DD-PBE0 on HSE06 geometries predicts that P on Si's site next to a vacancy of C in 4H-SiC [P63mc] (4H polytype, charge 0, spin 1/2, on the quasi-cubic site of C and the quasi-cubic site of Si, about Cs symmetry, nucleus: C with 4 Si at 1.87 to 1.89 Å, 1.89 Å from the atom with the most spin, mean of 2 alike) has an A_iso(¹³C) of 18.7 MHz, a ¹³C anisotropic hyperfine parameter b (A∥ = a + 2b) of 3.61 MHz and a net unpaired spin inside the atomic Voronoi polyhedron of 0.039 electrons.